Crystal; Case; Functional; Remark; top zone-centre optical mode [cm⁻¹]
germanium(II) selenide (GeSe); nanosheet; GGA-PBE; without LO-TO splitting; 232